Computed values

Compound & Symmetry & System & expt. & Functional & Result \\
\hline
cubic perovskite lead metastannate & - & - & PbSnO3 (phase not stated): density 8.1 g/cm³ & PBE & a 4.115 Å; calculated density 8.912 g/cm³; avg. NN distance r$_{NN}$ 2.228 Å; min. Sn–1NN distance 2.057 Å; longest Sn bond length in the first coordination shell 2.057 Å \\
intermetallic Mn$_2$AuIn & P4/mmm, tetragonal & +2% biaxial strain in the (110) plane & - & PBE & a 3.432 Å; lattice constant c 6.039 Å; calculated density 9.847 g/cm³; avg. NN distance r$_{NN}$ 2.785 Å; min. In–1NN distance 2.903 Å; longest In bond length in the first coordination shell 3.019 Å \\